Calculated properties

- Ti6O2N [Pnnm]: r2SCAN incompressibility 199 GPa
- BaNi<sub>2</sub>In<sub>5</sub> [#71]: r2SCAN incompressibility 62 GPa
- La<sub>4</sub>BiSb<sub>2</sub> [#122]: r2SCAN+rVV10 incompressibility 48 GPa
- BaAc<sub>2</sub>BeS<sub>5</sub> [#140]: r2SCAN incompressibility 64 GPa
- NiSbSe<sub>4</sub> [#10]: r2SCAN+rVV10 incompressibility 40 GPa
- La<sub>4</sub>SiAsSe<sub>2</sub> [#10]: r2SCAN+rVV10 incompressibility 69 GPa
- C<sub>12</sub>H<sub>13</sub>N<sub>3</sub>S [#2]: r2SCAN+rVV10 incompressibility 12 GPa
- Th<sub>2</sub>Ni<sub>7</sub> [#166]: r2SCAN incompressibility 158 GPa
- Ba2Mg5Ag4 [Fmmm]: r2SCAN incompressibility 36 GPa
- MgZr<sub>9</sub>In<sub>2</sub> [#123]: r2SCAN incompressibility 93 GPa
- Sc<sub>3</sub>MgNi<sub>8</sub> [#160]: r2SCAN incompressibility 153 GPa
- BaMg<sub>2</sub>IrAl [#123]: r2SCAN incompressibility 60 GPa
- SrCo<sub>2</sub>(PO<sub>4</sub>)<sub>2</sub> [#2]: r2SCAN+U incompressibility 64 GPa
- Be<sub>2</sub>(BO<sub>3</sub>)F [#167]: r2SCAN incompressibility 132 GPa
- BaSrMg<sub>2</sub> [#123]: r2SCAN incompressibility 18 GPa
- C12H10CuN2O6 [Cc]: r2SCAN+rVV10 incompressibility 24 GPa